Computed values

Formula; Symmetry; System; Functional; Remark; Result
cobalt disilicide (CoSi₂); Fm3̄m; randomly placed Ag atoms on Co sites, 36% of Co sites, equivalent to 12.1 per 100 total lattice sites; LDA on PBEsol geometries; -; Fermi-level DOS per atom 0.29 states/(eV atom)
amorphous In-Ga-O with In:Ga = 1:5; -; "14 non-hydroxyl O atoms (those within 4 Å of the defect) at interstitial H (charge -1; as a hydroxyl; nearest metals Ga at 2.6 Å, Ga at 2.6 Å, Ga at 2.7 Å, Ga at 2.8 Å and Ga at 3.0 Å)"; r2SCAN; "not checked against measurements; a learned potential made the glass; metals trap two of the electrons, and in HSE06 such forms are almost never as stable as charge +1; includes a lasting rearrangement of the glass; without the cell's charged background, about 0.2 eV higher per unit of positive charge"; average initial-state O 1s core-level binding energy shift relative to the same atoms in the defect-free structure -0.03 eV
HCOOH on GaN(0001) with the top Ga atoms 75% NH₂- and 25% NH₃-covered; -; coverage 0.95 per nm², reacted: split into CHO2 (unbound) and H (on N), 1 O-H bond opened; HSE06-D3//r²SCAN+rVV10; "not checked against measurements; the slab has an unscreened polarization field; other products may be lower"; reaction energy for chemisorption from the gas, with reaction at the surface (negative = exothermic) -0.86 eV
otherwise hydrogen-covered diamond (110) surface; -; "reaction CH3* → CH2* + H* (decomposition of an adsorbed fragment; the group's H moves to a surface C atom that is bonded to its site) at two bonded surface atoms (C-CH3 and bare C), periodic cell with a 1.07 nm² cross section"; HSE06-D3(BJ)//r²SCAN+rVV10; not checked against measurements; reaction energy (E_products − E_reactants) -0.02 eV
F-terminated m-HfO₂(1̄11) (18.3 F nm⁻²); -; "surface F atom (bonded to Hf; 0.5 Å below the adsorbate-free surface's top heavy atom) beside intact adsorbed WF6, adsorption density 0.76 nm⁻²"; HSE06 ΔSCF on r²SCAN+rVV10 geometries; "its lab check passed, but had no case like this; the surface is metastable, as it has a lower form; a bond of the surface opens"; binding energy E_b of the fluorine 1s level with respect to the vacuum level of the surface without adsorbates (calibrated to one measured line) 691.20 eV
bare Cu2O(111); -; "C atom (in C4H10AlO; bonded to 3 H and C) of reacted AlMe2(OiPr) (split into C4H10AlO (on Cu and O) and CH3 (on O)), coverage 0.81 per nm²"; r²SCAN on r²SCAN+rVV10 geometries; "another termination may be more stable; the surface is metastable, as it has a lower form; includes a rearrangement of the slab; other products may be lower"; "Bader charge on C in the ground state 0.05 e; q_Bader(C) with the core hole (hole charge included) -1.10 e; increase in the adsorbate's Bader electron population with the core hole (an overestimate of the charge transfer) 0.15"
C₂H₅ loss from Zn(C₂H₅)₂* to give Zn(C₂H₅)* and C₂H₅* on Rh(111) with a pre-existing adlayer of 5.0 C₂H₅ per nm²; -; simulation cell of 1.01 nm² in the surface plane; RPBE//rev-vdW-DF2; "an adsorbed state may be short-lived; only a state on top of the layer, and a chemisorbed one may have been missed; the saddle has no imaginary mode on a rigid slab; getting through the layer probably has a higher barrier; the saddle is mainly another motion than the bond's breaking; the reactant is unbound in this method, so this means little"; forward activation barrier from the adsorbed reactant 1.33 eV
SiH₃(ads) → SiH₂(ads) + H(ads) on Si-terminated IrSi(011), axes b < a < c, at an Si precoverage of 15.3 nm⁻²; -; simulation cell of 1.57 nm² in the surface plane; optB88-vdW//rev-vdW-DF2; "the same calculation in rev-vdW-DF2 missed its lab check on clean surfaces' barriers; the layer is metastable"; forward activation barrier from the adsorbed reactant 0.87 eV
CuAu-I ordered InGaAs₂; -; As antisite on the Ga site, μ_tot(q = +1) = 1 μB, μ_tot(q = 0) = 0 μB; r²SCAN + one-dimensional multiphonon theory with HSE06 coupling; "one charge would lose its carrier to a band; other routes probably dominate; such values missed their lab check badly, and real capture can be far faster"; hole capture cross-section σ_p at 300 K via direct multiphonon emission, defect charge q = 0 before capture 4.7e-18 cm²
bixbyite scandia; -; Al-F pair (Al_Sc–F_O), energetically preferred configuration in each charge state; HSE06; not checked against measurements; "lowest eigenvalue of the elastic dipole tensor in charge state -1, with the Fermi level at the VBM (positive for lattice expansion) -6.4 eV; intermediate principal double-force moment of the defect (elastic dipole, positive = expansive), charge -1, Fermi level at the top of the valence band -1.5 eV; maximum eigenvalue of the elastic dipole tensor P_ij for q = -1 and E_F = E_VBM (positive = expansive) -0.6 eV"
an extra In atom in amorphous LaAlO3; -; charge +2, Fermi level at mid-gap, mean over cells' lowest sites; r²SCAN+rVV10 on r²SCAN geometries; "not checked against measurements; a learned potential made the glass"; "insertion energy relative to bulk In 1.20 eV; solution energy (atomic In reference) -1.45 eV"
initially clean W(110) with 21.2 H atoms added per nm²; -; recoil ejection of W from the surface, W pushed directly away from the surface along its normal, 10 W-W and 4 W-H bonds holding it, 1.21 Å beneath the uppermost atom, 0.85 nm² cell at 0 K; PBEsol on r²SCAN geometries; "the same calculation in r2SCAN missed its lab check on differences between elements' cohesive energies; the free atom's calculated spin isn't the real one's"; unrelaxed binding energy of W (cost of removal as a neutral atom, all atoms fixed) 13.11 eV
polar orthorhombic (Pca21) Hf0.25Zr0.75O2 with Ca on 6.25% of the cation sites and compensating vacancies on 3.12% of the O sites; -; stress-free, one quasi-random Zr23Hf7Ca2O62 cell; r²SCAN+rVV10; -; "mean Bader net atomic charge on calcium 1.58 e; mean Bader net atomic charge on zirconium 2.68 e; mean Bader net atomic charge on hafnium 2.72 e; mean Bader net atomic charge on oxygen -1.35 e"
zirconium diboride (ZrB₂); P6/mmm; Pd-on-Zr substitution, Δμ_i ≤ 0 and vacancy E_f ≥ 0 as the only bounds on the rich limits, no limits from other compounds; PBEsol on r²SCAN geometries; "not checked against measurements; may not be converged with the cell's size"; "solution energy of Pd under Zr-rich conditions, relative to bulk Pd 5.09 eV; solution energy of Pd under B-rich conditions, relative to bulk Pd 1.84 eV"
a parallel bilayer of WSi2N4 in AbBcBbA BcCaCcB stacking; -; under a vertical pressure of 8 GPa, sites lettered from the bottom, anions in capitals; HSE06-D3(BJ) on r²SCAN+rVV10 geometries; not checked against measurements; electrostatic potential step Δφ across the slab (vacuum above minus below) 337.4 mV
clean (0001) surface of the β polymorph of Si₃N₄; -; "band of the N-C stretch of CH2 bonded to C and N (the 4th highest in wavenumber of 4 such; one mode per cell) at the reacting site after the step Hf(NEtMe)4 → Hf(NEtMe)3* + NEtMe*, lateral cell size 1.5 nm²"; r²SCAN+rVV10; the product may have lower forms; "⟨d⟩ of the stretching bonds 1.509 angstrom; Cartesian interatomic force constant along the bond 13.2 eV/Å²; contrib. of named motion to band 45 %"